Computed values

FeAs₂F₁₂ (space group I-42d, no. 122) was studied in PBE+U, where its magnetic moment equals 0.27 μB/atom.